Simulation summary

Calculations on La impurity in Cu (space group #225) with optB86b-vdW on r²SCAN geometries (remark: the same calculation in r2SCAN missed its lab check on differences between solutes) yield an equilibrium activation energy of diffusion by vacancies, from its most stable site of 1.09 eV.
With r2SCAN, we obtain for Mn impurity in Zr (space group #194) (remark: this method missed its lab check on differences between solutes) an equilibrium activation energy of diffusion by vacancies, from its most stable site of 3.27 eV.
With RPBE on r²SCAN geometries, we obtain for V impurity in Hf (space group #194) (remark: the same calculation in r2SCAN missed its lab check on differences between solutes) an equilibrium activation energy of diffusion by vacancies, from its most stable site of 2.91 eV.
Calculations on dissolved Cr in W (space group Pm-3n) with PBEsol on r²SCAN geometries (remark: the same calculation in r2SCAN missed its lab check on differences between solutes) yield an equilibrium activation energy of diffusion by vacancies, from its most stable site of 6.47 eV.
With optB86b-vdW on r²SCAN geometries, we obtain for Sc impurity in Os (space group #194) (remark: the same calculation in r2SCAN missed its lab check on differences between solutes) an equilibrium activation energy of diffusion by vacancies, from its most stable site of 5.98 eV.
Calculations on In impurity in Re (space group #194) with PBEsol on r²SCAN geometries (remark: the same calculation in r2SCAN missed its lab check on differences between solutes) yield an equilibrium activation energy of diffusion by vacancies, from its most stable site of 4.95 eV.
Calculations on Bi impurity in Nb (space group #229) with PBEsol on r²SCAN geometries (remark: the same calculation in r2SCAN missed its lab check on differences between solutes) yield an equilibrium activation energy of diffusion by vacancies, from its most stable site of 3.22 eV.